Calculated properties

Ir(Zn) in wurtzite zinc(II) oxide (charge +1, spin 1, about Cs symmetry, nucleus: Zn with 4 O at 1.96 to 1.97 Å, 3.43 Å from the atom with the most spin, mean of 2 alike) was studied in DFT-HSE06 (remark: the isotropic part lacks core polarization), where its smallest-magnitude principal value of the ⁶⁷Zn hyperfine tensor equals 1.57 MHz, its ⁶⁷Zn HFC tensor eigenvalue of intermediate magnitude equals 2.28 MHz and its zinc-67 hyperfine interaction along the principal axis of strongest coupling equals 3.09 MHz.

W on In's site in InGaZnO4 (P2/m) (Ga and Zn ordered in rows, charge +2, spin 1/2, on the In site with 6 O at a mean 2.19 Å, about Ci symmetry, nucleus: Zn with 4 O at 1.96 to 2.06 Å, 3.58 Å from the atom with the most spin, mean of 2 alike) was studied in DFT-HSE06 (remark: sensitive to the k-mesh; the isotropic part lacks core polarization), where its smallest-magnitude principal value of the ⁶⁷Zn hyperfine tensor equals 4.03 MHz, its ⁶⁷Zn HFC tensor eigenvalue of intermediate magnitude equals 4.07 MHz and its zinc-67 hyperfine interaction along the principal axis of strongest coupling equals 4.90 MHz.